Computed values

- Fe2As3P (Pm): r2SCAN meta-GGA C44 92.0 GPa, C55 173 GPa, C66 163 GPa, C15 -0.6 GPa, C25 -1.6 GPa, C35 -5.8 GPa
- lanthanum gadolinium oxide (La5Gd3O12) (P1): r2SCAN meta-GGA C44 50.5 GPa, C55 44.6 GPa, C66 43.7 GPa, C14 -0.1 GPa, C15 -0.2 GPa, C16 -0.1 GPa
- HgCd2Te2Se (Cmc21): r2SCAN+rVV10 C44 11.0 GPa, C55 11.0 GPa, C66 11.8 GPa
- Ta2NbPt3 (Pmma): r2SCAN meta-GGA C44 91.6 GPa, C55 134 GPa, C66 94.2 GPa
- Ba6Bi2AsP (P21/c): r2SCAN+rVV10 C44 14.1 GPa, C55 10.2 GPa, C66 15.2 GPa, C15 -0.1 GPa, C25 -0.4 GPa, C35 0.4 GPa
- C20H18N4NiO6 (P-1): r2SCAN+rVV10 C45 0.3 GPa, C46 4.0 GPa, C56 1.9 GPa
- manganese tin sulfide (MnSn3S6) (P21/m): r2SCAN meta-GGA C11 85.8 GPa, C12 36.3 GPa, C13 29.9 GPa, C22 114 GPa, C23 22.0 GPa, C33 55.2 GPa
- intermetallic Nb5Mo4Mn (P4/mmm): r2SCAN meta-GGA C11 340 GPa, C12 117 GPa, C13 117 GPa, C33 337 GPa, C44 47.2 GPa, C66 51.6 GPa